Computed values

With RPBE//rev-vdW-DF2, we obtain for CH2C(CH)CH2(ads) → CH2C(CH)CH(ads) + H(ads) on RuAl(110) with mixed Al/Ru termination an Ea from the adsorbed reactant of 0.67 eV.